With DFT (PBEsol), we obtain for Zn₃MgSTe₂Se [Pmm2] a polycrystalline longitudinal sound velocity of 4.144 km/s, a vt (polycrystal) of 2.132 km/s and a Debye characteristic temperature from elastic data of 242.4 K.
With DFT (PBEsol), we obtain for LuNbAl4 [F-43m] a polycrystalline longitudinal sound velocity of 6.212 km/s, a vt (polycrystal) of 3.834 km/s and a Debye characteristic temperature from elastic data of 489.1 K.
With DFT (PBEsol), we obtain for Al₃Ga₂P₄As [Imm2] a polycrystalline longitudinal sound velocity of 6.590 km/s, a vt (polycrystal) of 3.741 km/s and a Debye characteristic temperature from elastic data of 450.4 K.
Calculations on InCu₂Ba₂ [Immm] with DFT (PBEsol) yield a polycrystalline longitudinal sound velocity of 3.004 km/s, a vt (polycrystal) of 1.564 km/s and a Debye characteristic temperature from elastic data of 174.4 K.
With PET-OMAD-S+D3(BJ) (machine-learned potential), we obtain for ScLiC [F4̄3m] a polycrystalline longitudinal sound velocity of 7.940 km/s, a vt (polycrystal) of 4.217 km/s and a Debye characteristic temperature from elastic data of 614.9 K.
With MACE-MPA-0 (machine-learned potential), we obtain for Mg6SnO8 [Fm-3m] a polycrystalline longitudinal sound velocity of 7.687 km/s, a vt (polycrystal) of 4.516 km/s and a Debye characteristic temperature from elastic data of 672.9 K.
With PET-OMat-S (machine-learned potential), we obtain for AlCoIrHf [F4̄3m] a polycrystalline longitudinal sound velocity of 4.652 km/s, a vt (polycrystal) of 2.258 km/s and a Debye characteristic temperature from elastic data of 306.5 K.
Calculations on TiZrGe₂Si₂ [C2] with DFT (PBEsol) yield a polycrystalline longitudinal sound velocity of 6.647 km/s, a vt (polycrystal) of 4.031 km/s and a Debye characteristic temperature from elastic data of 528.2 K.
With PET-MAD-S 1.6 (machine-learned potential), we obtain for AlVO4 [F-43m] a polycrystalline longitudinal sound velocity of 8.235 km/s, a vt (polycrystal) of 3.500 km/s and a Debye characteristic temperature from elastic data of 427.4 K.
Calculations on InAlGa₄Ni₆ [I4/mmm] with DFT (PBEsol) yield a polycrystalline longitudinal sound velocity of 5.322 km/s, a vt (polycrystal) of 2.597 km/s and a Debye characteristic temperature from elastic data of 375.4 K.
With PET-OMAD-S (machine-learned potential), we obtain for Cu3Au-type Ir₃Nb a polycrystalline longitudinal sound velocity of 5.428 km/s, a vt (polycrystal) of 3.174 km/s and a Debye characteristic temperature from elastic data of 428.3 K.
Calculations on Y₃MgN [Pmmm] with DFT (PBEsol) yield a polycrystalline longitudinal sound velocity of 5.066 km/s, a vt (polycrystal) of 2.958 km/s and a Debye characteristic temperature from elastic data of 344.1 K.